Simulation summary

Al2Te2Se (space group Cmc21), carriers: electrons
functional: HSE06
min[E$_{CB2}$(k) − E$_{CB1}$(k)] for k near the CBM (HSE06, up to 5 eV): 0.00 eV

BaHI (space group P4/nmm)
functional: r2SCAN+rVV10
K$_{0}$: 30 GPa

HfBe$_{2}$C$_{2}$ (space group P$\bar{3}$m1), (0001) surface
functional: r²SCAN
electron work function: 3.57 eV

BiSbO$_{3}$(SeO$_{4}$) (space group P$\bar{3}$), (0001) surface
functional: HSE06, as a correction to r2SCAN+rVV10
ionisation energy calculated with HSE06: 10.18 eV
EA (HSE06, most stable surface): 6.30 eV

Cs2BaF4 (space group I4/mmm)
functional: HSE06
calculated E$_{g}$ (direct): 7.02 eV

Al$_{8}$Mo$_{11}$ReN$_{24}$ (space group Amm2)
functional: r²SCAN
volume per atom: 9.7 Å3/atom

SrPbTe2 (space group R-3m)
functional: r2SCAN+rVV10
modulus of rigidity (G): 23 GPa
Young's modulus (Y): 59 GPa

YCuS2 (space group Pnma), (101) surface
functional: r2SCAN+rVV10
ionization energy: 5.05 eV

Co$_{5}$Zn$_{2}$GaSi$_{2}$ (space group P4mm)
functional: r²SCAN
E$_{form}$: -0.24 eV atom⁻¹

GeSi$_{4}$H$_{2}$Br (space group C2/m)
functional: HSE06
calculated E$_{g}$ (direct): 2.14 eV
calculated E$_{g}$^SOC: 1.95 eV

Li$_{2}$ZrN$_{2}$ (space group P$\bar{3}$m1)
functional: r2SCAN+D4
D$_{calc}$: 4.41 g/cm3
formation energy ΔE$_{cp}$ relative to the most competing phases: -117 meV per atom

Mg$_{3}$ZnTe$_{4}$ (space group P$\bar{4}$3m), start: r²SCAN
functional: GW (G0W0 from r2SCAN)
calculated electronic band gap: 3.48 eV